DFT results

At the r²SCAN level, Fe3GaAl2 in P4/mmm shows a density of 6.29 g/cm³, an energy above competing phases of 7 meV/atom, a cohesive energy of 4.21 eV/atom and a states at Fermi level of 0.20 per eV per atom.
At the r2SCAN+rVV10 level, Bi10Se3 in R-3m shows a density of 9.05 g/cm³, an energy above competing phases of 8 meV/atom, a cohesive energy of 2.74 eV/atom and a states at Fermi level of 0.07 per eV per atom.
According to r2SCAN+rVV10, AuSb4Te7 in P-3m1 has a density of 7.05 g/cm³, an energy above competing phases of 22 meV/atom, a cohesive energy of 2.81 eV/atom and a states at Fermi level of 0.29 per eV per atom.
At the r²SCAN level, Ba8PtTi7O24 in P3m1 (without spin polarization) shows a density of 6.26 g/cm³ and a cohesive energy of 6.28 eV/atom.
At the r2SCAN+rVV10 level, magnesium bromide in R-3m shows a density of 3.84 g/cm³, an energy above competing phases of -928 meV/atom and a cohesive energy of 3.30 eV/atom. Experiment gives MgBr2 (P-3m1) a cohesive energy of 3.12 eV per atom (heats of formation). Experiment gives MgBr2 (trigonal, P-3m1) a density of 3.72 g/cm³.
At the r²SCAN level, Mn3FeRh2As3 in Amm2 shows a density of 8.11 g/cm³, a cohesive energy of 4.18 eV/atom and a states at Fermi level of 0.448 per eV per atom.
According to r²SCAN, VCuAl2 in P4/mmm has a density of 5.13 g/cm³, an energy above competing phases of -19 meV/atom, a cohesive energy of 4.25 eV/atom and a states at Fermi level of 0.33 per eV per atom.
According to r²SCAN, Al6C3N2 in R-3m has a density of 3.04 g/cm³, an energy above competing phases of 101 meV/atom and a cohesive energy of 5.54 eV/atom. In experiments on it, the density is 3.04 g/cm³.
According to r2SCAN+rVV10, Rb2CuTaTe4 in Fddd has a density of 5.30 g/cm³, an energy above competing phases of 2 meV/atom and a cohesive energy of 3.77 eV/atom.
According to r2SCAN+U, MnZrO3 in R3c has a density of 5.28 g/cm³ and an energy above competing phases of 28 meV/atom.
According to r2SCANh, Sn16O31S in Cm (without spin polarization) has a density of 6.87 g/cm³.
According to r²SCAN, HfRh6SiP3 in P-6 has a density of 9.82 g/cm³, an energy above competing phases of 53 meV/atom, a cohesive energy of 5.81 eV/atom and a states at Fermi level of 0.30 per eV per atom.
According to r²SCAN, Li4Bi2O5 in P-1 has a density of 6.15 g/cm³, an energy above competing phases of 29 meV/atom and a cohesive energy of 3.97 eV/atom.
At the r²SCAN level, Nb16V15O76(AsO4) in Cm shows a density of 3.25 g/cm³, an energy above competing phases of 1 meV/atom and a cohesive energy of 6.28 eV/atom.
According to r²SCAN, Ta3Nb in P4/mmm has a density of 14.63 g/cm³, an energy above competing phases of 7 meV/atom, a cohesive energy of 7.58 eV/atom and a states at Fermi level of 1.27 per eV per atom.
According to r²SCAN, HfZr2 in P6/mmm has a density of 8.82 g/cm³, an energy above competing phases of -18 meV/atom, a cohesive energy of 5.94 eV/atom and a states at Fermi level of 0.67 per eV per atom.